A surface Ir atom (bonded to 9 Ir, and to As of the adsorbate; 0.1 Å above the adsorbate-free surface's top heavy atom) beside intact adsorbed AsH3 on pristine iridium (111) substrate (coverage 0.98 per nm²) was studied in RPBE ΔSCF on r²SCAN+rVV10 geometries (remark: its lab check passed, but had no case like this; at best metastable, as a reacted form is lower), where its EB(Ir 4f7/2) (EF = 0, calibrated to one experimental line) equals 60.67 eV and its iridium 4f7/2 core-electron binding energy shift (ΔCEBE) from the same level in the substrate equals -0.13 eV.